r2SCAN+rVV10 with HSE06 band edges gives a GaP(110)/MgO2H2(0001) stack a band offset VBM(GaP) − VBM(MgO2H2) of -0.01 eV and a band offset CBM(GaP) − CBM(MgO2H2) of -4.34 eV. a dielectric-dependent hybrid + spin-orbit coupling predicts that Ba0.5Sr0.5HfO3/PbSnO3 on PrScO3(001) (remark: this method failed a lab check: barrier for electrons) has a band offset CBM(PbSnO3) − CBM(Ba0.5Sr0.5HfO3) of -2.010 eV. r2SCAN+rVV10 predicts that CsAu(110) with a ScAl3C3(0001) overlayer has a separation work of 1.41 J/m2, a minimum interfacial distance of 2.73 Å and an interface dipole potential step ΔV of -0.06 eV. r2SCAN meta-GGA predicts that crystalline Cr deposited on a-Al2O3 (remark: a learned potential made the glass; this method failed its lab check) has a WF_eff of 4.060 eV. r2SCAN+rVV10 predicts that Co(0001) bonded to SnO2-terminated BaSnO3(001) has an interface distance d_int of 1.87 Å. r2SCAN+rVV10 predicts that Te2SO7(110) with a Sn(100) overlayer has a minimum interfacial distance of 2.13 Å and an interface dipole potential step ΔV of -1.27 eV. r2SCAN with HSE06 band edges gives Ni on c-BN(001) (remark: this method failed its lab check) a Φ_Bn of 3.64 eV and a Φ_Bp of 2.14 eV. r2SCAN+rVV10 predicts that P63/mmc MgMoN2(0001) on Fd-3m ZnGa2O4(111) has a separation work of 4.48 J/m2, a minimum interfacial distance of 2.03 Å and an interface dipole potential step ΔV of 0.88 eV. r2SCAN+rVV10 predicts that PrAlO3(10-14) with a Ga2Se3(010) overlayer has a separation work of 0.72 J/m2, a minimum interfacial distance of 1.93 Å and an interface dipole potential step ΔV of 0.75 eV. r2SCAN with dielectric-dependent hybrid r2SCAN band edges gives amorphous LaScO3 on Si(001) (remark: a learned potential made the glass; this method failed its lab check) a valence band offset (barrier for holes) of 2.60 eV and an IPE barrier Φ_e of 2.94 eV. In the lab, the interface of Si with LaScO3 shows a valence band offset of 2.5 eV (Si's edge is the higher, film, internal photoemission). r2SCAN with HSE06 band edges predicts that Mo3Pt on amorphous ZrO2 (remark: a learned potential made the glass; doubtful) has a Φ_Bp of 3.742 eV. r2SCAN with HSE06 band edges predicts that a NbC/GaN(10-10) stack (remark: this method failed its lab check) has a Φ_Bn of 0.64 eV and a Φ_Bp of 2.52 eV. HSE06 hybrid DFT gives a BeTe(110)/GaP(110) stack (remark: this method missed its lab check) a band offset CBM(BeTe) − CBM(GaP) of 0.61 eV. HSE06 + spin-orbit coupling predicts that Si0.03125Ge0.96875/In0.3125Al0.1875Ga0.5P on Ge(110) (remark: this method failed a lab check: barrier for electrons) has a band offset CBM(In0.3125Al0.1875Ga0.5P) − CBM(Si0.03125Ge0.96875) of 0.370 eV. r2SCAN meta-GGA gives largely disordered Hf3Au deposited on a-Al2O3, with 2 O/nm² at the interface (remark: a learned potential made the glass; this method failed its lab check) a WF_eff of 3.412 eV. r2SCAN+rVV10 predicts that TiPtGe(100) with a CoPt(001) overlayer (remark: this method failed a lab check: work of separation) has a separation work of 3.35 J/m2. r2SCAN meta-GGA predicts that Zr on GaSb(001) has an interfacial energy σ of -0.78 J/m2. r2SCAN+rVV10 with HSE06 band edges predicts that a SrS2(112)/CuAlTe2(110) stack has a band offset VBM(SrS2) − VBM(CuAlTe2) of -0.77 eV and a band offset CBM(SrS2) − CBM(CuAlTe2) of -0.51 eV. r2SCAN+rVV10 predicts that Fe3Al2Si3(001) with a TaB2(10-12) overlayer has a minimum interfacial distance of 2.08 Å and an interface dipole potential step ΔV of -0.43 eV. r2SCAN meta-GGA gives a Zr2Rh/GaN(0001) stack an interfacial energy σ of -2.42 J/m2. r2SCAN with HSE06 band edges predicts that an AuCu/ZnO(10-10) stack (remark: this method failed its lab check) has a Φ_Bn of 0.43 eV and a Φ_Bp of 2.07 eV. HSE06 + spin-orbit coupling gives In0.0625Al0.5625Ga0.375N/In0.125Al0.4375Ga0.4375N on GaN(0001) a band offset CBM(In0.125Al0.4375Ga0.4375N) − CBM(In0.0625Al0.5625Ga0.375N) of -0.334 eV, a calculated bandgap of In0.0625Al0.5625Ga0.375N of 3.946 eV and a calculated bandgap of In0.125Al0.4375Ga0.4375N of 3.548 eV. HSE06 hybrid DFT gives substitutional S on the Ge site at the TiGe2(010)/Ge(001) interface (at a coverage of 1.24 × 10¹⁴ atoms cm⁻²) (remark: an idealized interface; the same calculation in r2SCAN failed its lab check) a change in electron barrier height upon doping of 0.01 eV. r2SCAN with HSE06 band edges gives a TiFe2/InAlAs2(110) stack (remark: this method failed its lab check) a Φ_Bn of 0.60 eV and a Φ_Bp of 0.76 eV. HSE06 hybrid DFT gives Si in place of Ga at the interface of NiAl(001) on GaAs(001) (1.56×10¹⁴ per cm²) (remark: a lone dopant may differ; an idealized interface; the same calculation in r2SCAN failed its lab check on Si and Ge) a substitutional impurity energy on the gallium site in the bulk region of GaAs, referenced to the principal interface site of 0.86 eV, an energy on the Ga site in the fourth atomic layer of GaAs relative to the main interface site of 0.30 eV and a dopant energy on the Ga lattice site in the second GaAs atomic layer from the interface, relative to the primary interface site of 0.00 eV. HSE06 + spin-orbit coupling predicts that the In0.0625Ga0.9375P0.8125Sb0.1875/AlxGa1−xAs (x = 0.4375) heterojunction grown on GaAs0.125P0.875(001) has a band offset CBM(Al0.4375Ga0.5625As) − CBM(In0.0625Ga0.9375P0.8125Sb0.1875) of 0.001 eV, a band offset VBM(In0.0625Ga0.9375P0.8125Sb0.1875) − VBM(Al0.4375Ga0.5625As) of 0.168 eV, a calculated bandgap of In0.0625Ga0.9375P0.8125Sb0.1875 of 1.463 eV and a calculated bandgap of Al0.4375Ga0.5625As of 1.632 eV. HSE06 hybrid DFT predicts that substitutional In on the Si site at the MoSi2(110)/Si(111) interface (at a coverage of 1.95 × 10¹⁴ atoms cm⁻²) (remark: the contact is strongly strained; an idealized interface; the same calculation in r2SCAN failed its lab check) has an energy of segregation from the silicon interior to the interface of -1.47 eV, a segregation energy E_seg from the MoSi2 interior of -2.56 eV and an E(impurity in MoSi2) − E(impurity in Si) of 1.08 eV. r2SCAN with HSE06 band edges gives a VAu2/InGaP2(001) stack (remark: this method failed its lab check) a Φ_Bn of 0.98 eV and a Φ_Bp of 0.75 eV. r2SCAN with HSE06 band edges gives a NbB/3C-SiC(110) stack (remark: this method failed its lab check) a Φ_Bn of 0.47 eV and a Φ_Bp of 1.75 eV. r2SCAN+rVV10 predicts that V2AlC(0001) with a HfW2(110) overlayer has a separation work of 4.85 J/m2, a minimum interfacial distance of 2.58 Å and a work function difference (HfW2 minus V2AlC) of -0.64 eV. r2SCAN with HSE06 band edges gives a Nb3Os/H-terminated diamond(110) stack (remark: this method failed its lab check) a Φ_Bn of 4.70 eV and a Φ_Bp of 0.59 eV. r2SCAN meta-GGA predicts that largely disordered Al3Ru deposited on a-HfO2, with 2 O/nm² at the interface (remark: a learned potential made the glass; this method failed its lab check) has a WF_eff of 3.615 eV.